Compound & Symmetry & Method & Remark & Result \\
\hline
Al₂CaSrSi₂N₆ & P1, triclinic & r2SCAN & signs depend on the cell's orientation & piezoelectric constant d31 1.3 pC/N; piezoelectric constant d32 -0.5 pC/N; piezoelectric constant d33 -2.4 pC/N; piezoelectric constant d34 0.0 pC/N; piezoelectric constant d35 -4.3 pC/N; piezoelectric constant d36 3.8 pC/N \\
K₃LaAs₂O₈ & P2₁, monoclinic & r2SCAN & signs depend on the cell's orientation & piezoelectric constant d34 2.6 pC/N; piezoelectric constant d36 0.1 pC/N \\
Ba3Sr9Al4O16F4 & P422 & r2SCAN & signs depend on the cell's orientation & piezoelectric constant d14 -0.9 pC/N \\
hexagonal InTbO₃ & P6₃cm, hexagonal & r2SCAN & signs depend on the cell's orientation & piezoelectric constant d15 0.2 pC/N; piezoelectric constant d31 -0.2 pC/N; piezoelectric constant d33 0.2 pC/N \\
V₅MgO₁₀ & P1, triclinic & r2SCAN+U and HSE06 & signs depend on the cell's orientation & piezoelectric constant d11 -1.3 pC/N; piezoelectric constant d12 2.0 pC/N; piezoelectric constant d13 0.3 pC/N; piezoelectric constant d14 -0.8 pC/N; piezoelectric constant d15 -5.1 pC/N; piezoelectric constant d16 -1.6 pC/N \\
K₃VO₈C & Cm, monoclinic & r2SCAN & signs depend on the cell's orientation & piezoelectric constant d11 -2.7 pC/N; piezoelectric constant d12 -5.2 pC/N; piezoelectric constant d13 6.0 pC/N; piezoelectric constant d15 7.2 pC/N; piezoelectric constant d24 -3.3 pC/N; piezoelectric constant d26 -17.8 pC/N \\
Hg₃AsS₄Br & P6₃mc, hexagonal & r2SCAN & signs depend on the cell's orientation & piezoelectric constant d15 -2.3 pC/N; piezoelectric constant d31 -1.4 pC/N; piezoelectric constant d33 12.8 pC/N \\
CrAlSc₂O₆ & R3, rhombohedral & r2SCAN+U and HSE06 & signs depend on the cell's orientation & piezoelectric constant d11 0.5 pC/N; piezoelectric constant d14 -0.4 pC/N; piezoelectric constant d15 0.9 pC/N; piezoelectric constant d22 -0.9 pC/N; piezoelectric constant d31 -1.1 pC/N; piezoelectric constant d33 8.0 pC/N \\
FeY₃O₆ & Cmc2₁, orthorhombic & r2SCAN+U and HSE06 & signs depend on the cell's orientation & piezoelectric constant d15 4.7 pC/N; piezoelectric constant d24 3.4 pC/N; piezoelectric constant d31 -0.2 pC/N; piezoelectric constant d32 -0.9 pC/N; piezoelectric constant d33 1.0 pC/N \\
SeS & P1, triclinic & r2SCAN+rVV10 and r2SCAN & signs depend on the cell's orientation & piezoelectric constant d21 5.1 pC/N; piezoelectric constant d22 -13.1 pC/N; piezoelectric constant d23 1.1 pC/N; piezoelectric constant d24 -2.7 pC/N; piezoelectric constant d25 -32.0 pC/N; piezoelectric constant d26 78.3 pC/N \\
Mg3MnSe4 & Pmn21 & r2SCAN+rVV10 and HSE06 & signs depend on the cell's orientation & piezoelectric constant d15 10.2 pC/N; piezoelectric constant d24 10.3 pC/N; piezoelectric constant d31 5.1 pC/N; piezoelectric constant d32 5.1 pC/N; piezoelectric constant d33 -10.7 pC/N \\
BaMoSbO6 & P312 & r2SCAN+U and HSE06 & signs depend on the cell's orientation & piezoelectric constant d14 2.0 pC/N; piezoelectric constant d22 -0.1 pC/N \\
Al5Sb3Se3 & Pmm2 & r2SCAN+rVV10 and r2SCAN & signs depend on the cell's orientation & piezoelectric constant d15 -5.6 pC/N; piezoelectric constant d24 -7.2 pC/N; piezoelectric constant d31 -1.0 pC/N; piezoelectric constant d32 0.2 pC/N; piezoelectric constant d33 0.1 pC/N \\
ZnSrOSe & P6₃mc, hexagonal & r2SCAN & signs depend on the cell's orientation & piezoelectric constant d15 13.0 pC/N; piezoelectric constant d31 3.6 pC/N; piezoelectric constant d33 -5.7 pC/N \\
ordered Mg₀.₅Hg₀.₅Te & P4̄m2, tetragonal & r2SCAN+rVV10 and r2SCAN & signs depend on the cell's orientation & piezoelectric constant d15 -5.0 pC/N; piezoelectric constant d31 -4.2 pC/N \\
V₃MgO₆ & P1, triclinic & r2SCAN+U and HSE06 & signs depend on the cell's orientation & piezoelectric constant d11 -0.7 pC/N; piezoelectric constant d12 -5.6 pC/N; piezoelectric constant d13 0.2 pC/N; piezoelectric constant d14 7.5 pC/N; piezoelectric constant d15 4.9 pC/N; piezoelectric constant d16 -9.0 pC/N \\
GeO2N & Pm & r2SCAN+rVV10 and r2SCAN & signs depend on the cell's orientation & piezoelectric constant d31 0.4 pC/N; piezoelectric constant d32 0.0 pC/N; piezoelectric constant d33 0.2 pC/N; piezoelectric constant d35 4.2 pC/N \\
ordered Mg₀.₅Cd₀.₅Te & Pmc2₁, orthorhombic & r2SCAN+rVV10 and r2SCAN & signs depend on the cell's orientation & piezoelectric constant d15 9.0 pC/N; piezoelectric constant d24 9.3 pC/N; piezoelectric constant d31 2.7 pC/N; piezoelectric constant d32 2.6 pC/N; piezoelectric constant d33 -4.8 pC/N \\
W₆PCl₁₇ & C2, monoclinic & r2SCAN+U+rVV10 and PBEsol+U & signs depend on the cell's orientation & piezoelectric constant d14 -0.7 pC/N; piezoelectric constant d16 8.7 pC/N; piezoelectric constant d21 1.1 pC/N; piezoelectric constant d22 3.8 pC/N; piezoelectric constant d23 0.5 pC/N; piezoelectric constant d25 0.0 pC/N \\
WBa₂O₃F₄ & Cc, monoclinic & r2SCAN & signs depend on the cell's orientation & piezoelectric constant d31 -3.4 pC/N; piezoelectric constant d32 -1.5 pC/N; piezoelectric constant d33 4.8 pC/N; piezoelectric constant d35 -9.3 pC/N \\
V₃Si₂O₈ & Pc, monoclinic & r2SCAN+U and HSE06 & signs depend on the cell's orientation & piezoelectric constant d11 -5.5 pC/N; piezoelectric constant d12 2.4 pC/N; piezoelectric constant d13 3.4 pC/N; piezoelectric constant d15 -7.6 pC/N; piezoelectric constant d24 -2.7 pC/N; piezoelectric constant d26 -2.1 pC/N \\
PtSi3As2 & P1 & r2SCAN & signs depend on the cell's orientation & piezoelectric constant d11 0.3 pC/N; piezoelectric constant d12 -0.2 pC/N; piezoelectric constant d13 0.0 pC/N; piezoelectric constant d14 -0.5 pC/N; piezoelectric constant d15 0.6 pC/N; piezoelectric constant d16 -2.0 pC/N \\
Co₂La₃CaO₈ & Cm, monoclinic & r2SCAN+U and HSE06 & signs depend on the cell's orientation & piezoelectric constant d31 -0.1 pC/N; piezoelectric constant d32 -0.1 pC/N; piezoelectric constant d33 -1.3 pC/N; piezoelectric constant d35 1.3 pC/N \\
SnIn₂MgAs₄ & I4̄2m, tetragonal & r2SCAN+rVV10 and r2SCAN & signs depend on the cell's orientation & piezoelectric constant d14 0.3 pC/N; piezoelectric constant d36 0.1 pC/N \\